Simulation summary

1. alpha-cristobalite SiO2 (101) surface carrying 4.9 × 10¹⁴ single silanols/cm², band of the O-H stretch of weakly hydrogen-bonded OH bonded to Si (the higher in wavenumber of 2 such; one mode per cell) at the reacting site before the step Hf-O-H* + TiCl4 → Hf-O-TiCl3* + HCl (earlier: HfCl4 binds at O-H and loses Cl as HCl, then H2O replaces the grafted group's Cl with OH, releasing HCl (three times)), 1.6 nm² cell: r2SCAN+rVV10 (remark: not checked against measurements) infrared intensity (per cell, field normal to the surface) 3.5 km/mol